Task: estimate the PBEsol result for GeSi5N8 [Pm, monoclinic] (+3% biaxial strain parallel to (001)).
Answer: calculated energy band gap 3.45 eV

Q: What does PBEsol give for CsGeI2Br [Pmmm] (-0.8% biaxial strain in the (001) plane)?
A: The calculated energy band gap is 1.35 eV.

Task: estimate the GLLB-SC result for AlB2N3 [P63/mmc, hexagonal].
Answer: calculated energy band gap 5.27 eV

Q: What does WC give for scandium gallium boride (Sc3GaB) [Pm-3m, cubic] (external pressure of 6 GPa)?
A: The calculated energy band gap is 0.00 eV.

Task: estimate the PBE result for wurtzite InN [P63mc] (-2% biaxial strain in the (10-10) plane).
Answer: calculated energy band gap 0.00 eV
When unstrained InN (P63mc) is measured, the band gap is 0.7 eV (approximate).

Task: estimate the HSE06 result for a two-dimensional (2D) nanosheet of Mo3Se5S.
Answer: calculated energy band gap 1.96 eV

Q: What does HSE06@PBE give for SnGe3Si2N8 [Pm]?
A: The calculated energy band gap is 3.40 eV.

Task: estimate the GW (G₀W₀@PBE) result for indium aluminum antimonide (In2AlSb3) [P3m1, trigonal] (+1% strain applied along the [11-20] axis) (remark: doubtful: the step to a band edge, which was taken from another method's bands, may not hold here).
Answer: calculated energy band gap 0.90 eV

Q: What does PW91 give for Ta6HfSiC4 [P-6m2, hexagonal]?
A: The calculated energy band gap is 0.00 eV.

Task: estimate the GW (G₀W₀@PBE) result for bismuth antimonate [Cmmm, orthorhombic] (+1.6% strain applied along the [010] axis).
Answer: calculated energy band gap 1.76 eV

Task: estimate the mBJ result for lithium tantalum niobium oxide (Li2TaNbO6) [R-3, rhombohedral] (+1% biaxial strain parallel to (0001)).
Answer: calculated energy band gap 3.64 eV

Task: estimate the PBEsol result for indium aluminum gallium phosphide (In3AlGaP5) [Cm, monoclinic] (in the In3AlGaAs5 lattice).
Answer: calculated energy band gap 0.48 eV

Task: estimate the HSE06@PBE result for a two-dimensional (2D) nanosheet of GaAsP2 (-0.75% uniaxial strain along the shortest lattice vector).
Answer: calculated energy band gap 1.07 eV

Task: estimate the PBEsol result for Li2PbHfSe4 [Pmm2].
Answer: calculated energy band gap 0.38 eV

Q: What does AM05 give for beryllium zinc sulfide (BeZn3S4) [P3m1, trigonal]?
A: The calculated energy band gap is 2.61 eV.

Q: What does HSE03 give for GaSbP2 [P-4m2, tetragonal]?
A: The calculated energy band gap is 0.00 eV.